Simulation summary

We ran r2SCAN+rVV10 on Fm-3m HfN (100) deposited on P4/nmm LiOH (001) (remark: this method failed a lab check: work of separation) and found that its ideal work of separation is 0.57 J m⁻². When P-3m1 Er2O2Se (01-11) deposited on P2_1/m ZrS3 (001) is calculated with r2SCAN+rVV10, the ideal work of separation is 0.36 J m⁻², the minimum atom–atom distance between film and substrate is 3.05 angstrom and the dipole-induced potential shift at the interface is 0.10 eV.